- atomic F adsorbed on 4H-SiC(0001), with one H on each top Si atom, adsorbate density 1.02 nm^-2: rev-vdW-DF2//r2SCAN+rVV10 (remark: not checked against measurements; at best metastable, as a reacted form is lower in r2SCAN+rVV10; a bond of the surface opens) E_ad (negative values indicate attraction to the surface) -2.21 eV, E_ad referenced to 0.5 F2 -1.03 eV
- gaseous C2Cl4, name: tetrachloroethylene: ωB97M-V without VV10//ωB97X-D3(BJ) dipole moment 0.00 D, mean electronic polarisability at zero frequency 12.4 Å³
- an isolated pair of neutral V and Ni atoms, lowest electronic state found, the interaction energy over the bare nuclei's repulsion: scalar-relativistic r2SCAN (remark: not checked against measurements) interatomic screening function at 0.5 Å separation 0.0593, interatomic screening function at 0.6 Å separation 0.0362, interatomic screening function at 0.7 Å separation 0.0230
- molybdenum monocarbide (MoC) (P-6m2, hexagonal), Ru diffusing interstitially: HSE06 on r2SCAN geometries (remark: not checked against measurements; a hybrid on so coarse a k-mesh is unreliable in a metal) activation energy for migration within the (001) plane 1.24 eV
- amorphous SiO2 bearing 4.1 silicon-bound CH3 groups per square nanometer, Hf atom (bonded to 4 O, and to O of the surface) of intact adsorbed Hf(OMe)4, 0.69 nm⁻² coverage: r2SCAN+rVV10 (remark: one small patch, and a learned potential made the glass) shortest Hf-O bond distance 1.91 Å, longest Hf–O bond length 2.14 Å, adsorbate–surface Hf–O bond length 2.20 Å, height relative to the topmost heavy atom of the surface before adsorption -1.0 Å
- gas-phase reaction SiH3(NMe2) → SiH3 + NMe2: r2SCAN-D4//PBE0-D3(BJ) (remark: not checked against measurements) BDE_298 338.4 kJ mol⁻¹
- SiGe (F-43m, cubic), Si primary knock-on atom (PKA), one simulation of a primary knock-on atom with 4 bonds to germanium, 0 K cell of 144 atoms, launched with 9.95 eV roughly 3° off [-1-1-1] and 68° from head-on toward a bonded neighbor, launch line passing 2.1 Å from the germanium atom 4.1 Å ahead: PBEsol on r2SCAN geometries (remark: not checked against measurements) stored energy of the relaxed damage 5.49 eV
- hydroxylated m-HfO2(-111) with terminal and bridging OH coverages of 2.3 and 2.3 nm⁻², C atom (in C12H15HfO; bonded to 3 C and Hf; one of 2 alike) of the adsorbed product of the step O-Hf(MeCp)2(OMe)* + H2O → O-Hf(MeCp)2(OH)* + MeOH (earlier: Hf(MeCp)2Me(OMe) binds at O-H and loses Me as CH4), 0.76 nm⁻² coverage: HSE06 ΔSCF on r2SCAN+rVV10 geometries (remark: not checked against measurements; the product may have lower forms) core-level C 1s binding-energy shift (relative to C bonded to 3 C and Hf in gaseous Hf(MeCp)2Me(OMe)) -0.08 eV
- GaN (000-1) face covered with adsorbed hydrogen, reaction In(CH3)3(g) + H* → In(CH3)2* + CH4(g) (exchange with a surface group; the molecule's C atom bonds to the surface group's H atom, and the rest of the molecule stays on the surface) at a surface N atom, 75% H coverage of the top-layer atoms, lateral cell area 1.05 nm²: transition-state theory on ωB97M-V//r2SCAN+rVV10 (remark: not checked against measurements) log₁₀ of the rate of crossing the barrier from the gas, per free site, in s⁻¹, at p = 1 Torr and T = 700 °C 1.8, log₁₀ of the rate of crossing the barrier from the gas, per free site, in s⁻¹, at p = 1 Torr and T = 900 °C 1.6, log₁₀ of the rate of crossing the barrier from the gas, per free site, in s⁻¹, at p = 1 Torr and T = 1100 °C 1.5, common logarithm of the rate constant in s⁻¹ for the adsorbed reactant to cross the barrier at 700 °C 6.3, common logarithm of the rate constant in s⁻¹ for the adsorbed reactant to cross the barrier at 900 °C 7.6, common logarithm of the rate constant in s⁻¹ for the adsorbed reactant to cross the barrier at 1100 °C 8.6
- single Pt atom on freestanding 1T-SnS2 monolayer with two S vacancies at nearest sites on opposite faces: HSE06+rVV10 on r2SCAN+rVV10 geometries (remark: the same calculation in r2SCAN+rVV10 missed its lab check) binding strength at the deepest site, measured from the isolated atom (positive if bound) 6.43 eV, transition-state energy for penetration relative to the free atom -4.31 eV, energy relative to an adatom on the pristine sheet at its deepest site -1.78 eV, energy at the through-sheet saddle point with respect to an adatom on the defect-free sheet 0.34 eV
- gaseous MnCl(CO)4, name: tetracarbonylchloromanganese: binary-encounter-Bethe (BEB) theory on Hartree-Fock orbitals with an ωB97M-V threshold (remark: not checked against measurements; its ionization threshold is unsure; Hartree-Fock's electronic state may differ from DFT's) maximum total ionisation cross section by electron impact 15.8 Å², electron energy at the peak of the ionisation cross section 96 eV
- gaseous Ir(hfac)(chd), chd: 1,3-cyclohexadiene, hfac: hexafluoroacetylacetonato: PBE0-D3(BJ) dipole moment 2.72 D, energy of the highest-lying occupied molecular orbital -6.52 eV, computed HOMO-LUMO separation 3.91 eV, vibrational zero-point energy 508.4 kJ mol⁻¹, S°_298 581 J/(mol K), harmonic vibrational frequency of the most intense IR band 1238 1/cm
- initially clean β-Si3N4(10-10) with 3.0 N/nm² replaced by F (3 F per N), removal of one surface atom as SiF4(g), surface unit cell of 1.32 nm²: rev-vdW-DF2//r2SCAN+rVV10 (remark: not checked against measurements; a rebuilt layer, which a real surface needn't reach; an upper bound) removal energy of the most easily removed site found, with surface species providing any ligands 5.86 eV
- Ru(0001) slab with H adatoms in threefold fcc sites at full monolayer coverage, C atom (bonded to H and 2 C, and to 2 Ru of the surface) of intact adsorbed 3-hexyne, 0.99 nm⁻² coverage: PBEsol ΔSCF on r2SCAN+rVV10 geometries (remark: its lab check passed, but had no case like this; at best metastable, as a reacted form is lower; a bond of the surface opens) C 1s binding energy (referenced to the Fermi level, calibrated to one measured line) 284.31 eV
- HfO2 (Pca2₁) doped with Ce at 6.25% of the cation sublattice, (111) film, +2% biaxial strain, one Hf30Ce2O64 SQS: GGA-PBEsol (remark: not checked against measurements) lattice parameter a 5.293 Å, cell length b 5.091 Å, c-axis lattice parameter 5.105 Å
- gaseous MnCl2, name: manganese dichloride: ωB97X-D3(BJ) distance from the manganese centre to a ligand chlorine atom 2.183 Å, ∠Cl–Mn–Cl 180 °
- neutral H atom interacting with a neutral Ca atom in vacuum, zero of energy at infinitely separated atoms, lowest electronic state obtained: scalar-relativistic Hartree-Fock (remark: not checked against measurements) potential energy of interaction with the atoms 1.2 Å apart 4.038 eV, potential energy of interaction with the atoms 1.3 Å apart 2.335 eV, potential energy of interaction with the atoms 1.4 Å apart 1.058 eV, potential energy of interaction with the atoms 1.5 Å apart 0.122 eV
- rutile TiO2 supercell (8 formula units) with 6 Sn substituting for Ti, SQS, no configurational averaging, zero stress, space group: Cm: GGA-PBEsol (remark: not checked against measurements) lowest zone-centre optical mode frequency (24-atom cell, LO–TO splitting neglected) 83 1/cm, highest optical phonon frequency at q = 0 (24-atom cell, no non-analytical correction) 748 1/cm
- gaseous InMe(CF3)⁺, singlet, cation of: methyl(trifluoromethyl)indium: ωB97X-D3(BJ) shortest centre–ligand In–C bond distance 2.086 Å, maximum centre-to-ligand In–C distance 2.189 Å, ∠C–In–C 180 °
- Ca4Ni4Ge3 (Cmcm, orthorhombic), structure optimized with r2SCAN, axes chosen so that c > b > a: r²SCAN ⟨v_F⟩ 5.13 ×10⁵ m/s
- zinc-blende aluminum arsenide (F-43m, cubic), Co substitutional on Al: r²SCAN unpaired-electron count n_unp at a net charge of 0 2, unpaired-electron count n_unp at a net charge of -1 3, m_loc(Co), q = 0, PAW-sphere projection 2.00 Bohr magnetons, m_loc(Co), q = -1, PAW-sphere projection 2.28 Bohr magnetons
- amorphous Al2O3 surface of 7.2 OH/nm² carrying the O-WCl4* product of the WCl5 step O-H* + WCl5 → O-WCl4* + HCl, reaction WCl4* + H2 → WHCl3* + HCl, 1.11 nm² surface unit cell: r2SCAN+rVV10 (remark: one patch of a glass that a learned potential made; the precursor's own reaction is doubtful; the slab has a lower form) d_TS(H–Cl) of the bond formed in the reaction 1.66 Å, d_TS(W–H) of the bond formed in the reaction 1.87 Å, H-H distance at the transition state, for a bond that the reaction breaks 0.91 Å, W–Cl separation at the saddle point for the bond that breaks 3.15 Å, TS imaginary frequency (lower bound) 199 1/cm, zero-point correction to the activation energy measured from the separated reactants 0.13 eV
- HNMe2 adsorbed on bare AlN(10-10), adsorbed without dissociation, 1.08/nm²: rev-vdW-DF2//r2SCAN+rVV10 (remark: not checked against measurements) E_ad (negative values indicate attraction to the surface) -2.11 eV
- low-density amorphous InGaZnO4 (4.75 g/cm³), Zn atom (bonded to 4 O; 3.80 Å from the defect) at interstitial H (charge -1; as H on metal; nearest metals In at 1.7 Å, Zn at 3.2 Å, Ga at 3.4 Å, Ga at 3.7 Å and Zn at 3.8 Å): HSE06 on r2SCAN geometries (remark: such values missed their lab check; a learned potential made the glass; usually not the lowest form at this charge; the sign means little, as η is near 1) ⁶⁷Zn quadrupole coupling C_Q (eQV_zz/h) -18.7 MHz